TlIn7Te8Se4 [No. 1] | r2SCAN | shear modulus μ: 11 GPa | E-modulus: 29 GPa
ReIrGa5Si [No. 12] | r2SCAN | formation enthalpy: -0.24 eV per atom
B3AsO6 [No. 15] | r2SCAN | theoretical density: 2.66 g/cm^3 | crystal binding energy relative to isolated atoms: 6.05 eV per atom
CsAuTlIn3 [No. 123] | r2SCAN+rVV10 | V/N: 30.1 A^3/atom
Mg20Sb13 [P-3] | r2SCAN+rVV10 | formation enthalpy: -0.45 eV per atom
Ba3Ni17Ga10 [No. 164] | r2SCAN | magnetization M: 0.00 μ_B/atom
Zn2SeS [No. 115] | r2SCAN+rVV10 | area fraction of {001} facets in the Wulff shape: 0.0 %
HfTe5 [No. 63] | optB86b-vdW | magnetization M: 0.00 μ_B/atom
IrSn2Ge [Cmce] | r2SCAN | theoretical density: 10.31 g/cm^3 | energy above the lowest-energy combination of other phases: 99 meV per atom | crystal binding energy relative to isolated atoms: 4.51 eV per atom | N(EF): 0.26 per eV per atom
LiHTeO4 [No. 7] | r2SCAN+D4 | V/N: 10.7 A^3/atom
Ag4SF2(1 0 -2) [No. 14] | r2SCAN | r2SCAN molecular adsorption energy of H2: -0.09 eV
SrCuScS3 [No. 63] | HSE06 | formation enthalpy: -1.81 eV per atom
CoO2 [Fd-3m] | r2SCAN+U | theoretical density: 4.91 g/cm^3
Co3BeAl2 [No. 164] | r2SCAN | magnetization M: 0.00 μ_B/atom
Ti8Ta4Sn5C8 [No. 187] | r2SCAN | V/N: 14.0 A^3/atom
HfGe7O16 [Fmmm] | r2SCAN | hole self-trapping energy: 0.29 eV | position of the hole polaron level relative to the valence band edge: 1.41 eV
LiScRh4Ga2 [No. 166] | r2SCAN | incompressibility: 172 GPa
SiS2F12(0001) [No. 148] | r2SCAN+rVV10 | ionization energy: 7.96 eV
AgGa2O3(OH) [No. 31] | r2SCAN | formation enthalpy: -1.56 eV per atom
L21 ScCu2Al | r2SCAN | V/N: 14.6 A^3/atom
LuTi4C2O4(0 0 1) [No. 10] | r2SCAN | E_surf: 1.61 J/m2
CsTaMo3Se6S2 [No. 187] | HSE06 | theoretical smallest valence-to-conduction band separation at the same k-point: 1.89 eV | bandgap calculated with spin–orbit coupling (SOC): 1.76 eV
Ba3RuO5 [No. 123] | r2SCAN | V/N: 16.6 A^3/atom
Mo6Os7Ir2N3 [No. 8] | r2SCAN | shear modulus μ: 213 GPa | E-modulus: 539 GPa